First-principles data

crystal, space group, functional, result
Ir2CuAl4 intermetallic, R-3m, SevenNet-0 (machine-learned potential), shear modulus (Hill average) 25.87 GPa; Young's modulus (Hill average) 73.96 GPa; elastic constant C11 228.7 GPa; elastic constant C12 164.4 GPa; elastic constant C13 146.7 GPa; elastic constant C33 203.0 GPa
zinc tungsten selenide ZnWSe4, Cc, PET-OMAD-S (machine-learned potential), shear modulus (Hill average) 15.29 GPa; Young's modulus (Hill average) 39.47 GPa; highest zone-centre vibration of the computed cell 292.6 cm⁻¹; energy relative to the P2/c order -16.65 meV/atom; Poisson's ratio (Hill average) 0.290; longitudinal speed of sound in a polycrystal 2.714 km/s